Computed values

formula & case & theory & remark & result \\
\hline
2 F added to a regular Si-Si bond near the interface of SiO$_{2}$ on Si-strained Si$_{0.5}$Ge$_{0.5}$(001) & located in Si$_{0.5}$Ge$_{0.5}$, interface 1 at a distance of 1.6 Å & HSE & one site in one model; one charge is only metastable; its depth differs with its charge; this method missed its lab check & thermodynamic charge transition level ε(+2/0) referenced to the Si$_{0.5}$Ge$_{0.5}$ valence band maximum -0.78 eV; thermodynamic charge transition level ε(+1/0) referenced to the Si$_{0.5}$Ge$_{0.5}$ valence band maximum -1.04 eV \\
N on Si's site near the interface of pseudomorphic Si0.5Ge0.5 on Si(001) & 3.1 Å deep in Si, measured from interface 1 & TASK & one site in one model; the same calculation in HSE06 missed its lab check & thermodynamic charge transition level ε(0/-1) referenced to the Si$_{0.5}$Ge$_{0.5}$ valence band maximum 0.29 eV \\